{"compound": "Ti5CN4(110) surface", "space_group": "I4/mmm, #139", "system": "8.4 Å film", "method": "LDA", "remark": "doubtful: it includes the strain energy of another functional's geometry", "surface energy γ [J/m2]": 1.88}
{"compound": "spinel Ga2ZnO4", "system": "substitutional hafnium on the gallium site, 1 in 8", "method": "GGA-PBEsol", "substitution energy [eV]": -1.92}
{"compound": "Ba6SSe3Te2", "space_group": "C2/m, #12", "method": "r²SCAN50", "calculated maximum bandgap in the neighbourhood of the Fermi energy [eV]": 4.761, "calculated electronic gap between occupied and empty levels [eV]": 4.761}
{"compound": "Al6Pd5(110) surface", "space_group": "C2/m, #12", "system": "11.0 Å film", "method": "GGA-PBEsol", "density of states N(E) averaged over approximately EF ± 0.2 eV [states/eV per atom]": 0.465}